{"compound": "alpha-NaOH", "space_group": "Cmcm", "method": "DFT-PBEsol", "remark": "doubtful", "Voigt-Reuss-Hill Poisson ratio ν_VRH": 0.292, "longitudinal sound velocity vl (polycrystalline) [km s⁻¹]": 4.821, "vt (polycrystal) [km s⁻¹]": 2.614, "Debye temperature from elastic constants [K]": 396.8}